Computed values

Task: estimate the harmonic transition-state theory on r2SCAN+rVV10//rev-vdW-DF2 result for CH3N(C)CH3* dissociation into N(CH3)2* and C* on the Al/Ni-terminated NiAl(110) surface (remark: the same calculation in rev-vdW-DF2 missed its lab check on barriers).
Answer: log₁₀ of the forward rate constant kf (s⁻¹) at 200 °C 1.6, log₁₀ of the forward rate constant kf (s⁻¹) at 300 °C 3.4, log₁₀ of the forward rate constant kf (s⁻¹) at 400 °C 4.6 and log10(k_rev/s⁻¹) at 300 °C, per site at unit coverages 6.4